| Formula | System | Method | Remark | Result |
|---|---|---|---|---|
| amorphous Ga2O3 | Ga atom (neighbours O at 1.81, 1.84, 1.84 and 1.88 Å; nearest metal Ga at 3.10 Å; 4.6 Å from the defect) at an O vacancy holding one H (charge 0; as H on metal; the missing O was bonded to 3 Ga; nearest metals Ga at 1.7 Å, Ga at 2.5 Å, Ga at 2.7 Å, Ga at 3.2 Å and Ga at 3.7 Å) | LAK on r2SCAN geometries | not checked against measurements; a learned potential made the glass; the isotropic part lacks core polarization; this form is never the stable one in HSE06 | isotropic average Tr(A)/3 of the ⁶⁹Ga hyperfine tensor 57.4 MHz; principal value of A(⁶⁹Ga) with the smallest magnitude 54.6 MHz; ⁶⁹Ga hyperfine coupling Ayy (intermediate-magnitude principal value) 55.1 MHz; largest-magnitude principal component of the gallium-69 hyperfine interaction 62.6 MHz |
| bare InP(110) | etch step CHF3(g) → CHF2 (on 1 P) + F (on 1 In) (CHF3 breaking its C-F bond), 1.47 nm² cell | RPBE//r2SCAN+rVV10 | not checked against measurements | energy barrier from the adsorbed state 1.50 eV; energy of the transition state relative to the isolated reactants 1.57 eV; activation energy of the reverse reaction 1.83 eV; overall activation energy, taken as the largest climb from any state to a later one 1.57 eV |
| bare RuAl(110) | ordered monolayer of the carboxylic acid C11H5F17O2 (R-COOH → RCOO* + ½ H2, R = 1H,1H,2H,2H-perfluorodecyl), 2.66 molecules per nm², 1 per cell | rev-vdW-DF2 | this kind of calculation missed its lab check; r2SCAN+rVV10's magnetism here may be an artefact; such tilts were far too large | chain tilt with respect to the substrate normal 48 degrees |
| Ge(001)-2x1:H | reaction H* + H* → H2(g) (recombinative desorption) at facing atoms of two dimer rows (Ge-H and Ge-H), 2.56 nm² supercell | transition-state theory on rev-vdW-DF2//r2SCAN+rVV10 | r2SCAN+rVV10 missed its lab check on barriers | log10 of the rate constant in s⁻¹ at 300 °C -0.5; log10 of the rate constant in s⁻¹ at 400 °C 1.6; log10 of the rate constant in s⁻¹ at 500 °C 3.2 |